crystal & system & functional & remark & result \\
\hline
hydroxylated m-HfO2(001) with 7.6 bridging OH/nm² & band of the Hf-Cl stretch of Cl bonded to two Hf (mixed with the skeletal bend at Hf bonded to Cl and six O; one mode per cell) at the reacting site after the step O-H* + HfCl4 → O-HfCl3* + HCl, 1.1 nm² surface cell & PBEsol & not checked against measurements; the product may have lower forms; less sure, as it couples to atoms that were held; rough, from few k-points & in-plane infrared intensity Ix + Iy per cell 140 km/mol \\
monoclinic (P21/c) ZrO2 with Y on 12.5% of the cation sites, Ti on 6.25% of the cation sites and compensating vacancies on 3.12% of the O sites & stress-free, one quasi-random Zr26Y4Ti2O62 cell & HSE06 & not checked against measurements & minimum pseudocubic lattice parameter 5.196 Å; pseudocubic lattice parameter bpc, with apc ≤ bpc ≤ cpc 5.210 Å; longest pseudocubic axis 5.333 Å \\
Co–NO bond cleavage in gas-phase Co(NO) & - & r2SCAN-D4//ωB97X-D3(BJ) & not checked against measurements; the double hybrid and the other functionals disagree; a ground state's spin is unsure; lacks the spin-orbit correction & ΔE_diss(0 K) 1.80 eV \\
exit-channel complex of the protolysis MoOF4(g) + HCl(g) → MoOClF3(g) + HF(g) & spin singlet & PW6B95-D3(BJ)//ωB97X-D3(BJ) & not checked against measurements & enthalpy relative to the separated reactants at 298 K -11.9 kJ mol⁻¹ \\
vacant N site near the interface of Si3N4 on both polar faces of GaN & interface 2 between GaN (N face, (000-1)) and amorphous Si3N4, 5.3 Å into the Si3N4, 3 Si nearest neighbours & HISS & one site in one model; includes a wider rearrangement of the stack; the defect moves or rebonds away from this site; the same calculation in HSE06 missed its lab check & +1/0 CTL relative to the GaN VBM 2.70 eV \\
hydroxylated α-Al2O3 (0001) facet with bridge-bonded OH at a surface concentration of 15.3/nm² & surface O atom (bonded to H and 2 Al, and to Ir of the adsorbate; donating 2 H bonds to O; level with the adsorbate-free surface's top heavy atom; one of 2 alike) beside the adsorbed product of the step O-H* + Ir(acac)3 → O-Ir(acac)2* + Hacac, 0.73 nm⁻² coverage & r2SCAN on r2SCAN+rVV10 geometries & the product may have lower forms & ground-state partial charge on O from Bader analysis -1.42 e; QTAIM charge of O in the presence of the core hole, including the hole's charge -0.93 e; full span of initial-state O 1s XPS shifts within the set of like atoms (highest − lowest) 0.08 eV \\
Ga-Zn-O in the amorphous phase (Ga:Zn at. ratio 1:1) & O atom (bonded to 2 Ga and 1 Zn; 3.02 Å from the defect) at interstitial H (charge +1; as a hydroxyl; nearest metals Ga at 2.4 Å, Ga at 2.6 Å, Zn at 2.6 Å, Zn at 2.6 Å and Zn at 2.6 Å) & LAK on r2SCAN geometries & such values missed their lab check; a learned potential made the glass; includes a lasting rearrangement of the glass & NQCC C_Q for ¹⁷O 5.70 MHz \\
grain boundary diffusion of Cd along the Σ5 (210)[001] symmetric tilt grain boundary in fcc Cu & - & RPBE & the same calculation in r2SCAN missed its lab check; may depend on the cell's width & change in diffusion activation energy from bulk to boundary (direction of lowest activation energy) -0.31 eV; activation energy in the easiest direction minus the bulk value, plus the segregation energy -1.06 eV \\